DFT results

| compound | functional | remark | result |
|---|---|---|---|
| film of monoclinic niobium triselenide (001) on hexagonal ruthenium (0001) | r2SCAN+rVV10 | - | work of separation W_sep 2.16 J m-2; shortest distance across the interface 2.39 Å |
| film of bcc lithium (100) on tetragonal pentatungsten trisilicide (100) | r2SCAN+rVV10 | - | work of separation W_sep 2.22 J m-2; shortest distance across the interface 2.44 Å; work function difference (Li minus W5Si3) -1.35 eV |
| film of cubic lanthanum aluminate (110) on half-Heusler TaRuSb (110) | r2SCAN+rVV10 | - | work of separation W_sep 1.77 J m-2; shortest distance across the interface 1.90 Å; interface dipole potential step ΔV -0.663 eV |
| P4/mbm Ta3B2(100) on Fm-3m HfN(100) | r2SCAN+rVV10 | - | work of separation W_sep 4.08 J m-2; shortest distance across the interface 2.20 Å; work function difference (Ta3B2 minus HfN) 2.16 eV |
| film of cubic calcium (111) on cubic lanthanum dihydride (111) | r2SCAN+rVV10 | - | work of separation W_sep 1.20 J m-2; shortest distance across the interface 2.32 Å; work function difference (Ca minus LaH2) 0.471 eV |
| film of orthorhombic Ba2ZnAs2 (010) on tetragonal zirconia (101) | r2SCAN+rVV10 | - | work of separation W_sep 0.821 J m-2; shortest distance across the interface 2.74 Å; interface dipole potential step ΔV -1.75 eV |
| film of β-K2SO4 (100) on hexagonal molybdenum disulfide (0001) | r2SCAN+rVV10 | - | work of separation W_sep 0.180 J m-2; shortest distance across the interface 3.26 Å; interface dipole potential step ΔV -0.224 eV |
| film of orthorhombic germanium monosulfide (100) on cubic sodium chloride (110) | r2SCAN+rVV10 | - | work of separation W_sep 0.275 J m-2; shortest distance across the interface 3.02 Å; interface dipole potential step ΔV 0.0532 eV |
| Pc Ag2ZnSiS4(010) on I4/mmm Bi2O2Se(101) | r2SCAN+rVV10 | - | work of separation W_sep 0.536 J m-2; shortest distance across the interface 1.94 Å; interface dipole potential step ΔV 1.60 eV |
| double-layer NbSe2Br2 | r2SCAN+rVV10 | this method failed a lab check: work of separation | ideal work of separation 0.233 J m-2 |
| film of bcc vanadium (100) on hexagonal Pd2Ge (10-10) | r2SCAN+rVV10 | - | work of separation W_sep 4.13 J m-2; shortest distance across the interface 2.48 Å; work function difference (V minus Pd2Ge) -0.971 eV |
| film of tetragonal Ga2AsP (100) [zincblende (110)] on tetragonal copper indium diselenide (110) | r2SCAN+rVV10 | - | work of separation W_sep 1.46 J m-2; shortest distance across the interface 2.23 Å; interface dipole potential step ΔV 0.00891 eV |
| film of rhombohedral KDyS2 (0001) on orthorhombic Ag3PSe4 (010) | r2SCAN+rVV10 | - | work of separation W_sep 0.352 J m-2; shortest distance across the interface 3.40 Å; interface dipole potential step ΔV -2.41 eV |
| copper (001) on tin monoxide (001) | r2SCAN+rVV10 | this method failed a lab check: a work of adhesion's change between two substrates | work of separation W_sep 1.29 J m-2; min(W_sep, 2γ_metal) 1.29 J m-2; wetting angle 111 deg |
| film of bcc tantalum (110) on rhombohedral alumina (0001), lattice match 3 | r2SCAN+rVV10 | this method failed a lab check: work of separation | work of separation W_sep 1.72 J m-2 |
| film of monoclinic arsenic trisulfide (010) on tetragonal copper indium diselenide (110) | r2SCAN+rVV10 | - | work of separation W_sep 0.336 J m-2; shortest distance across the interface 2.36 Å; interface dipole potential step ΔV -0.467 eV |